First-principles data

A Si dangling bond (backed by three Si, a model of the Pb1 centre) near the interface of interface between SiO2 and Si(001) in model 3 (1.0 Å into the Si from interface 1, total charge -1, reaction: Si-H → H in one of that atom's back bonds) was studied in DFT-r2SCAN (remark: one path at one site in one model; a carrier stays in the bands, so the reacting atoms have another charge; the same calculation in HSE06 missed its lab check), where its Ea,fwd equals 1.92 eV, its energy of the transition state relative to the final state equals 0.04 eV and its total-energy change from initial to final state equals 1.87 eV. Within HISS, a Si dangling bond (backed by two Si and one Ge, a centre of the Pb family) near the interface of SiO2/Si0.5Ge0.5(001) strained to Si (0.9 Å into the Si0.5Ge0.5 from interface 1, total charge 0, reaction: Si-H → bare Si + H on a nearby anion) (remark: one path at one site in one model; the same calculation in HSE06 missed its lab check) is found to have an Ea,fwd of 2.33 eV, an energy of the transition state relative to the final state of 0.15 eV and a total-energy change from initial to final state of 2.18 eV.